DFT results

At the r²SCAN level, Mn on Hf's site in monoclinic HfO2 [P21/c] shows a net atomic charge of Mn from Bader analysis, defect charge state +1 of 2.01 e, a net atomic charge of Mn from Bader analysis, defect charge state 0 of 2.00 e, a net atomic charge of Mn from Bader analysis, defect charge state -1 of 1.83 e and a net atomic charge of Mn from Bader analysis, defect charge state -2 of 1.54 e.

According to r²SCAN, interstitial Mn in α-Al2O3 [R-3c] has a net atomic charge of Mn from Bader analysis, defect charge state +4 of 1.89 e, a net atomic charge of Mn from Bader analysis, defect charge state +3 of 1.53 e, a net atomic charge of Mn from Bader analysis, defect charge state +2 of 1.12 e and a net atomic charge of Mn from Bader analysis, defect charge state +1 of 0.59 e.

According to r²SCAN, a manganese dopant on an aluminum site (Mn_Al) in zinc-blende AlAs [F-43m, cubic] has a net atomic charge of Mn from Bader analysis, defect charge state 0 of 0.95 e and a net atomic charge of Mn from Bader analysis, defect charge state -1 of 0.95 e.

At the r²SCAN level, Mn on Si's site in zinc-blende GeSi [F-43m] shows a net atomic charge of Mn from Bader analysis, defect charge state 0 of 0.62 e, a net atomic charge of Mn from Bader analysis, defect charge state -1 of 0.64 e and a net atomic charge of Mn from Bader analysis, defect charge state -2 of 0.66 e.

According to r²SCAN, interstitial Mn in GeSi3 [P-4m2] (an ordered alloy) (remark: may be far off, from a poor partition) has a net atomic charge of Mn from Bader analysis, defect charge state +2 of 0.84 e, a net atomic charge of Mn from Bader analysis, defect charge state +1 of 0.66 e and a net atomic charge of Mn from Bader analysis, defect charge state 0 of 0.51 e.

At the r²SCAN level, an interstitial manganese atom (Mnᵢ) in wurtzite OZn shows a net atomic charge of Mn from Bader analysis, defect charge state +4 of 1.87 e, a net atomic charge of Mn from Bader analysis, defect charge state +3 of 1.68 e and a net atomic charge of Mn from Bader analysis, defect charge state +2 of 1.39 e.

At the r2SCAN+rVV10 level, a top Mn atom (originally bonded to 5 Cl) carrying 1 NH3 on MnCl2(10-14) (1.58 nm² cell) shows a Bader partial charge on the manganese atom of 1.43 e, a net Bader charge of all ligands of 0.09 e, an outward relaxation of the Mn atom of 0.26 angstrom, a bond length from the Mn atom to its nearest bonded surface atom of 2.46 angstrom and a number of surface atoms still bonded to the Mn atom of 5.

According to r²SCAN, an interstitial manganese atom (Mnᵢ) in rutile O₂Ti [P4₂/mnm, tetragonal] has a net atomic charge of Mn from Bader analysis, defect charge state +7 of 2.12 e, a net atomic charge of Mn from Bader analysis, defect charge state +6 of 2.08 e, a net atomic charge of Mn from Bader analysis, defect charge state +4 of 1.95 e, a net atomic charge of Mn from Bader analysis, defect charge state +2 of 1.63 e and a net atomic charge of Mn from Bader analysis, defect charge state +1 of 1.29 e.